compound	system	method	remark	intrinsic activation energy of the surface step, from the adsorbed reactant [eV]	ETS − E(separately adsorbed products) [eV]
CH3CH2OH* → CH3CH2O* + H* on Ru(0001) at a MeCp precoverage of 1.9 nm⁻²	slab cell with a surface area of 1.59 nm²	rev-vdW-DF2	this method missed its lab check on clean surfaces' barriers	0.53	1.31